Simulation summary

| Compound | Space group | Method | Result |
|---|---|---|---|
| L12 Zn3Mn | - | r2SCAN | modulus of elasticity in shear 59.8 GPa; Young's modulus 148 GPa; Poisson's ratio ν 0.24; mass density 7.54 g/cm3; bulk modulus B 95.8 GPa; universal elastic anisotropy index 0.41 |
| Ca-Zn-Al compound Ca2ZnAl | P4/mmm, #123 | r2SCAN | ΔHf -0.2 eV per atom |
| Hf2ON2 | P1 | r2SCAN | electron density-of-states effective mass 0.69 m_0; conduction-band effective DOS at 300 K 1.4e+19 per cm³; energy separation between the two lowest conduction bands 0.60 eV; effective hole mass 1.8 m_0; valence band DOS mass 3.0 m_0; effective density of states at the valence band edge at 300 K 1.3e+20 per cm³ |
| copper palladium bromide Cu2PdBr8 | C2/m, #12 | r²SCAN+U+rVV10 | nearest-neighbour Cu–Br distance 2.35 angstrom; nearest-neighbour Br–Br distance 2.45 angstrom; nearest-neighbour Pd–Br distance 2.49 angstrom |
| rubidium scandium double tungstate | P-3m1, #164 | r2SCAN | ΔHf -2.7 eV per atom |
| potassium mercury fluoride K2HgF4 | Fdd2, #43 | r2SCAN | calculated minimum direct band gap 3.28 eV; calculated fundamental gap including spin–orbit effects 2.94 eV |
| lanthanum silver oxide La3AgO6 | P2/m, #10 | r2SCAN | me* 1.70 m_0 |
| GaGeMoO6 | P42nm, #102 | r²SCAN+U | modulus of elasticity in shear 131 GPa; Young's modulus 333 GPa; Poisson's ratio ν 0.27; mass density 6.10 g/cm3; bulk modulus B 244 GPa; universal elastic anisotropy index 0.87 |
| Mg3Ni3PtO8 | R-3m | r²SCAN+U | magnitude of the Ni spin magnetic moment with spin-orbit coupling 1.70 μB |
| Ti-Ni-Rh-Ga compound TiNiRhGa | I-4m2, #119 | r2SCAN | bare plasma frequency ωpl 1.96 eV; √⟨v_F²⟩ 3.01 ×10⁵ m/s; ρλ 41.5 ×10⁻¹⁶ Ω m²; plasma frequency along the direction where it is lowest 1.56 eV; highest plasma frequency ωp in any direction 2.57 eV; resistivity–mean free path product along the best axis 25.7 ×10⁻¹⁶ Ω m² |
| Cr2La2C2N | C2/m, #12 | r2SCAN | ΔHf -0.5 eV per atom |
| barium nickel plutonium sulfide BaNiPuS3 | Cmcm, #63 | r2SCAN | density of states at the Fermi level 0.45 per eV per atom |